crystal & case & functional & remark & nearest-neighbour Ta–Ru distance, charge state +3 [Å] & nearest-neighbour Ta–Ru distance, charge state +1 [Å] & nearest-neighbour Ta–Si distance, charge state -1 [Å] \\
\hline
FeSi-type ruthenium monosilicide & Ta$_{\mathrm{i}}$ & DD-RSH-CAM & the guest may have taken a host atom's site; this charge state isn't settled & 2.48 & 2.47 & 2.50 \\